{"formula": "NbCr2C2", "sg": "R-3m", "case": "-0.75% uniaxial strain along [1-100]", "xc": "PBEsol", "remark": "without LO-TO splitting", "highest zone-center phonon frequency [cm-1]": 633}
{"formula": "GaBP2", "sg": "R3m", "case": "+2% biaxial strain parallel to (0001)", "xc": "r2SCAN", "remark": "without LO-TO splitting", "highest zone-center phonon frequency [cm-1]": 727}
{"formula": "Ga4AlP4Sb", "sg": "Imm2", "case": "-2% biaxial strain in the (001) plane", "xc": "r2SCAN", "remark": "without LO-TO splitting", "highest zone-center phonon frequency [cm-1]": 453}
{"formula": "alpha-tungsten(VI) oxide", "sg": "P4/nmm", "case": "shear strain of +3% between the [001] and [110] directions", "xc": "HSE06", "mean distance to the nearest neighbour [Å]": 1.807, "shortest distance from O to its first shell of neighbours [Å]": 1.725, "longest distance from O to its first shell of neighbours [Å]": 1.889}
{"formula": "CuNa2As", "sg": "Cmcm", "case": "uniaxial strain ε = -2% along [001]", "xc": "r2SCANh", "computed band gap [eV]": 1.38}
{"formula": "BSbO4", "sg": "F-43m", "xc": "MACE-MPA-0 (machine-learned potential)", "lowest optical phonon at the zone centre (negative if imaginary) [cm⁻¹]": -221.2}
{"formula": "RhAlLi2O4", "sg": "P2/m", "xc": "PET-OMat-S (machine-learned potential)", "remark": "without LO-TO splitting", "highest zone-center phonon frequency [cm-1]": 602}
{"formula": "MnNaSb", "sg": "P4/nmm", "case": "uniaxial strain ε = -1.5% along [100]", "xc": "PBEsol+DMFT", "largest lasting moment of a d shell in the paramagnet [μB]": 4.782, "largest instantaneous moment of a d shell [μB]": 4.806}
{"formula": "Ga2Al2YSr", "sg": "Imm2", "xc": "LDA", "density of states within about 0.4 eV of the Fermi level [states/eV per atom]": 0.499, "energy of mixing from SrYAl4 and SrYGa4 in the F-43m structure [meV/atom]": -13.72}
{"formula": "IrCsS2", "sg": "R-3m", "xc": "PBEsol", "mean Fermi velocity [10⁵ m/s]": 2.835}
{"formula": "chalcopyrite zinc silicon arsenide", "sg": "I-42d", "xc": "RS-DDH", "computed band gap [eV]": 1.65, "observed": "band gap = 1.7 eV (chalcopyrite, 298 K)"}
{"formula": "In7P2As2Sb3", "sg": "R3m", "case": "-2.4% uniaxial strain along [0001]", "xc": "PET-OMat-S (machine-learned potential)", "remark": "without LO-TO splitting", "highest zone-center phonon frequency [cm-1]": 294}
{"formula": "V2HfBaO8", "sg": "P-3m1", "case": "+2% biaxial strain parallel to (10-10)", "xc": "r2SCAN", "volume [Å³/atom]": 17.0}
{"formula": "InSc2Y2N5", "sg": "Immm", "xc": "r2SCAN", "formation energy [eV/atom]": -1.63}
{"formula": "Cd3PbTe4", "sg": "Cm", "xc": "PET-OMAD-S (machine-learned potential)", "formation energy [eV/atom]": -0.29}
{"formula": "HfZn2O4", "sg": "C2/m", "case": "+0.5% biaxial strain parallel to (010)", "xc": "HSE06", "remark": "without LO-TO splitting", "highest zone-center phonon frequency [cm-1]": 733}
{"formula": "Al3BN2P2", "sg": "Cm", "xc": "PBEsol", "formation energy [eV/atom]": -0.71}
{"formula": "K5H4I", "sg": "Immm", "xc": "PBEsol+D3", "formation energy [eV/atom]": -0.60}
{"formula": "lead(II) chloride", "sg": "P21/m", "case": "+1.5% (100) biaxial strain, out-of-plane dimension fixed", "xc": "r2SCAN", "lowest optical phonon at the zone centre (negative if imaginary) [cm⁻¹]": 35.47}
{"formula": "TiPtSTe3", "sg": "Pm", "xc": "r2SCAN+D3(BJ)", "remark": "without LO-TO splitting", "highest zone-center phonon frequency [cm-1]": 342}
{"formula": "InAl5N4As2", "sg": "R3", "case": "+0.8% biaxial strain in the (0001) plane", "xc": "PBEsol", "static dielectric constant": 13.2}
{"formula": "cesium zirconium iodide", "sg": "Fm-3m", "xc": "r2SCAN", "remark": "without LO-TO splitting", "highest zone-center phonon frequency [cm-1]": 179}
{"formula": "Zr2Hf4Mg3", "sg": "P-1", "case": "4 GPa", "xc": "PBEsol", "lowest optical phonon at the zone centre (negative if imaginary) [cm⁻¹]": 79.66}
{"formula": "ThCa2Te2S2", "sg": "Cmmm", "xc": "PBEsol", "longitudinal speed of sound in a polycrystal [km/s]": 3.575, "transverse speed of sound in a polycrystal [km/s]": 1.948, "elastic Debye temperature [K]": 208.3}